First-principles data

Compound	Symmetry	Case	Method	Work function Φ [eV]
tetragonal Zr2Ir	I4/mcm, No. 140	(100) surface plane	r2SCAN meta-GGA	3.76
orthorhombic Zr3AlGe2Si3	Cmcm, No. 63	(021) surface plane	r2SCAN meta-GGA	4.61
cubic Ac3TlO	Pm-3m, No. 221	(211) surface plane	r2SCAN+rVV10	2.82
triclinic ScTi5N4	P-1, No. 2	(22-1) surface plane	r2SCAN meta-GGA	3.18